[DFT (r2SCAN)] hexagonal MoVC2 (P63/mmc, No. 194): formation energy from the elements = -0.3 eV per atom